Compound	Symmetry	System	Method	Remark	Result
orthorhombic La2ZnO4	Pnma	temperature: 300	Boltzmann equation in PET-MAD, on a structure that the potential relaxed and DFT didn't	-	mean lattice thermal conductivity at 300 K by the Boltzmann equation in a learned potential 2.99 W/(m K); lattice thermal conductivity in its best direction at 300 K by the Boltzmann equation in a learned potential 4.18 W/(m K); lattice thermal conductivity in its worst direction at 300 K by the Boltzmann equation in a learned potential 1.97 W/(m K); ratio of the best direction's lattice thermal conductivity to the worst's at 300 K by the Boltzmann equation in a learned potential 2.12; mean lattice thermal conductivity with one isotope of each element at 300 K by the Boltzmann equation in a learned potential 3.00 W/(m K); mean width of the phonons, as a share of their frequency, at 300 K by the Boltzmann equation in a learned potential 3.74 %
Sr3ScB3O9	R-3	temperature: 300	Boltzmann equation in PET-MAD, on a structure that the potential relaxed and DFT didn't	-	mean lattice thermal conductivity at 300 K by the Boltzmann equation in a learned potential 1.85 W/(m K); lattice thermal conductivity in its best direction at 300 K by the Boltzmann equation in a learned potential 2.19 W/(m K); lattice thermal conductivity in its worst direction at 300 K by the Boltzmann equation in a learned potential 1.68 W/(m K); ratio of the best direction's lattice thermal conductivity to the worst's at 300 K by the Boltzmann equation in a learned potential 1.30; mean lattice thermal conductivity with one isotope of each element at 300 K by the Boltzmann equation in a learned potential 1.86 W/(m K); mean width of the phonons, as a share of their frequency, at 300 K by the Boltzmann equation in a learned potential 2.57 %
orthorhombic LiNi2O4	Imma	temperature: 300	Boltzmann equation in PET-OMat, on a structure that the potential relaxed and DFT didn't	without scattering by spins	mean lattice thermal conductivity at 300 K by the Boltzmann equation in a learned potential 14.85 W/(m K); lattice thermal conductivity in its best direction at 300 K by the Boltzmann equation in a learned potential 18.34 W/(m K); lattice thermal conductivity in its worst direction at 300 K by the Boltzmann equation in a learned potential 11.55 W/(m K); ratio of the best direction's lattice thermal conductivity to the worst's at 300 K by the Boltzmann equation in a learned potential 1.59; mean lattice thermal conductivity with one isotope of each element at 300 K by the Boltzmann equation in a learned potential 15.16 W/(m K); lattice thermal conductivity along a at 300 K by the Boltzmann equation in a learned potential 11.55 W/(m K)
tetragonal CdZn3Se4	I-42m	temperature: 300	Boltzmann equation in PET-MAD, on a structure that the potential relaxed and DFT didn't	-	mean lattice thermal conductivity at 300 K by the Boltzmann equation in a learned potential 8.51 W/(m K); lattice thermal conductivity in its best direction at 300 K by the Boltzmann equation in a learned potential 8.79 W/(m K); lattice thermal conductivity in its worst direction at 300 K by the Boltzmann equation in a learned potential 7.95 W/(m K); ratio of the best direction's lattice thermal conductivity to the worst's at 300 K by the Boltzmann equation in a learned potential 1.11; mean lattice thermal conductivity with one isotope of each element at 300 K by the Boltzmann equation in a learned potential 8.77 W/(m K); mean width of the phonons, as a share of their frequency, at 300 K by the Boltzmann equation in a learned potential 1.23 %
monoclinic Sm2NiCoO6	P21/c	temperature: 300	Boltzmann equation in PET-OMat, on a structure that the potential relaxed and DFT didn't	without scattering by spins	mean lattice thermal conductivity at 300 K by the Boltzmann equation in a learned potential 4.99 W/(m K); lattice thermal conductivity in its best direction at 300 K by the Boltzmann equation in a learned potential 5.65 W/(m K); lattice thermal conductivity in its worst direction at 300 K by the Boltzmann equation in a learned potential 4.32 W/(m K); ratio of the best direction's lattice thermal conductivity to the worst's at 300 K by the Boltzmann equation in a learned potential 1.31; mean lattice thermal conductivity with one isotope of each element at 300 K by the Boltzmann equation in a learned potential 5.07 W/(m K); lattice thermal conductivity along a at 300 K by the Boltzmann equation in a learned potential 5.02 W/(m K)
monoclinic Na2Mg2Si5O13	C2/m	temperature: 300	Boltzmann equation in PET-MAD, on a structure that the potential relaxed and DFT didn't	-	mean lattice thermal conductivity at 300 K by the Boltzmann equation in a learned potential 1.73 W/(m K); lattice thermal conductivity in its best direction at 300 K by the Boltzmann equation in a learned potential 1.94 W/(m K); lattice thermal conductivity in its worst direction at 300 K by the Boltzmann equation in a learned potential 1.32 W/(m K); ratio of the best direction's lattice thermal conductivity to the worst's at 300 K by the Boltzmann equation in a learned potential 1.47; mean lattice thermal conductivity with one isotope of each element at 300 K by the Boltzmann equation in a learned potential 1.74 W/(m K); mean width of the phonons, as a share of their frequency, at 300 K by the Boltzmann equation in a learned potential 4.10 %
monoclinic AgZnGaTe3	Cm	temperature: 300, grain: 20	Boltzmann equation in PET-MAD, on a structure that the potential relaxed and DFT didn't	-	mean lattice thermal conductivity at 300 K by the Boltzmann equation in a learned potential 3.73 W/(m K); lattice thermal conductivity in its best direction at 300 K by the Boltzmann equation in a learned potential 3.82 W/(m K); lattice thermal conductivity in its worst direction at 300 K by the Boltzmann equation in a learned potential 3.59 W/(m K); ratio of the best direction's lattice thermal conductivity to the worst's at 300 K by the Boltzmann equation in a learned potential 1.07; mean lattice thermal conductivity with one isotope of each element at 300 K by the Boltzmann equation in a learned potential 3.76 W/(m K); mean width of the phonons, as a share of their frequency, at 300 K by the Boltzmann equation in a learned potential 1.77 %
rhombohedral zinc hexafluorotitanate	R-3	temperature: 300	Boltzmann equation in PET-MAD, on a structure that the potential relaxed and DFT didn't	-	mean lattice thermal conductivity at 300 K by the Boltzmann equation in a learned potential 3.02 W/(m K); lattice thermal conductivity in its best direction at 300 K by the Boltzmann equation in a learned potential 3.59 W/(m K); lattice thermal conductivity in its worst direction at 300 K by the Boltzmann equation in a learned potential 2.74 W/(m K); ratio of the best direction's lattice thermal conductivity to the worst's at 300 K by the Boltzmann equation in a learned potential 1.31; mean lattice thermal conductivity with one isotope of each element at 300 K by the Boltzmann equation in a learned potential 3.03 W/(m K); mean width of the phonons, as a share of their frequency, at 300 K by the Boltzmann equation in a learned potential 4.79 %
monoclinic LuYO2(O2)	Cm	temperature: 300	Boltzmann equation in PET-MAD, on a structure that the potential relaxed and DFT didn't	-	mean lattice thermal conductivity at 300 K by the Boltzmann equation in a learned potential 12.68 W/(m K); lattice thermal conductivity in its best direction at 300 K by the Boltzmann equation in a learned potential 14.40 W/(m K); lattice thermal conductivity in its worst direction at 300 K by the Boltzmann equation in a learned potential 9.92 W/(m K); ratio of the best direction's lattice thermal conductivity to the worst's at 300 K by the Boltzmann equation in a learned potential 1.45; mean lattice thermal conductivity with one isotope of each element at 300 K by the Boltzmann equation in a learned potential 12.69 W/(m K); mean width of the phonons, as a share of their frequency, at 300 K by the Boltzmann equation in a learned potential 1.41 %
CaCdSn2As4	I-4	temperature: 300	Boltzmann equation in PET-MAD, on a structure that the potential relaxed and DFT didn't	-	mean lattice thermal conductivity at 300 K by the Boltzmann equation in a learned potential 1.51 W/(m K); lattice thermal conductivity in its best direction at 300 K by the Boltzmann equation in a learned potential 1.59 W/(m K); lattice thermal conductivity in its worst direction at 300 K by the Boltzmann equation in a learned potential 1.35 W/(m K); ratio of the best direction's lattice thermal conductivity to the worst's at 300 K by the Boltzmann equation in a learned potential 1.17; mean lattice thermal conductivity with one isotope of each element at 300 K by the Boltzmann equation in a learned potential 1.52 W/(m K); mean width of the phonons, as a share of their frequency, at 300 K by the Boltzmann equation in a learned potential 2.76 %
B20 RuGe	P213	temperature: 300, grain: 50	Boltzmann equation in PET-MAD, on a structure that the potential relaxed and DFT didn't	-	mean lattice thermal conductivity at 300 K by the Boltzmann equation in a learned potential 6.53 W/(m K); lattice thermal conductivity in its best direction at 300 K by the Boltzmann equation in a learned potential 6.53 W/(m K); lattice thermal conductivity in its worst direction at 300 K by the Boltzmann equation in a learned potential 6.53 W/(m K); ratio of the best direction's lattice thermal conductivity to the worst's at 300 K by the Boltzmann equation in a learned potential 1.00; mean lattice thermal conductivity with one isotope of each element at 300 K by the Boltzmann equation in a learned potential 6.71 W/(m K); mean width of the phonons, as a share of their frequency, at 300 K by the Boltzmann equation in a learned potential 1.08 %
tetragonal Cd5Te4S	I-4	temperature: 300	Boltzmann equation in PET-MAD, on a structure that the potential relaxed and DFT didn't	-	mean lattice thermal conductivity at 300 K by the Boltzmann equation in a learned potential 3.88 W/(m K); lattice thermal conductivity in its best direction at 300 K by the Boltzmann equation in a learned potential 4.09 W/(m K); lattice thermal conductivity in its worst direction at 300 K by the Boltzmann equation in a learned potential 3.45 W/(m K); ratio of the best direction's lattice thermal conductivity to the worst's at 300 K by the Boltzmann equation in a learned potential 1.19; mean lattice thermal conductivity with one isotope of each element at 300 K by the Boltzmann equation in a learned potential 3.91 W/(m K); mean width of the phonons, as a share of their frequency, at 300 K by the Boltzmann equation in a learned potential 2.78 %